First-principles data

Y2ScInN4 [P4/mmm], ε_biax = +3% in the (001) plane, all other strains zero; r²SCAN; E(ε) − E(0) 28.78 meV atom⁻¹; average in-plane normal stress (+ tensile, − compressive) 10.46 GPa
TiO3 [P6_3/mmc]; GGA-PBEsol; cell volume per atom 14 A^3/atom
In5P2As2Sb [Imm2]; GGA-PBEsol; cell volume per atom 28 A^3/atom
Sn7C3 [Imm2]; SG4; cell volume per atom 22 A^3/atom
Cd2ScPd2 [C2/m]; r²SCAN+SOC; E_form -0.6 eV atom⁻¹
B5P2AsBi2 [C2]; r²SCAN; a 11.02 Å; b lattice parameter 4.949 Å; c lattice constant 7.787 Å; D_calc 6.704 g/cm³; average nearest-neighbor distance 2.053 Å; β angle of the conventional unit cell 134.7 deg
YPdZnSi2 [I-4m2]; MACE-MPA-0 (machine-learned potential); bulk modulus K 107 GPa
La3Ga2 [I4/mmm]; MS0; E_form -0.4 eV atom⁻¹
Ti2Mo2Ru [I4/mmm]; r²SCAN; cell volume per atom 15 A^3/atom
MgScNO [Pmma]; HSE; cell volume per atom 12 A^3/atom
Zn2Si [Fm-3m]; LDA; stiffness matrix element C44 29.66 GPa; polycrystalline Poisson's ratio ν (Hill average) 0.380; isotropic aggregate VP 4.671 km s⁻¹; polycrystalline shear wave velocity 2.053 km s⁻¹; elastic Debye temperature θD 274.1 K
Ta2Nb [I4/mmm]; PET-OMAD-S (machine-learned potential); bulk modulus K 165 GPa
BaPdSnSi2 [I4mm]; GGA-PBEsol (remark: without LO-TO splitting); highest Γ-point phonon frequency 279 cm^-1
cubic perovskite SrFeO3 [Pm-3m], ε_biax = +3% in the (110) plane; SevenNet-0 (machine-learned potential); lowest q = 0 optical phonon frequency ν_opt (minus sign if imaginary) 85.60 cm^-1
BeCdO2 [I-42d], uniaxial strain ε = +2% along [100]; r²SCAN; E(ε) − E(0) 1.800 meV atom⁻¹; axial stress under uniaxial loading (tensile positive) 2.861 GPa
TaPt2Ni [I4/mmm]; GGA-PBEsol; direction-averaged ρλ 12.99 10⁻¹⁶ Ω m²; in-plane ρ0 × λ (⊥ c) 14.31 10⁻¹⁶ Ω m²; ρλ along the c-axis 10.97 10⁻¹⁶ Ω m²; polycrystalline Poisson's ratio ν (Hill average) 0.306; isotropic aggregate VP 4.957 km s⁻¹; polycrystalline shear wave velocity 2.622 km s⁻¹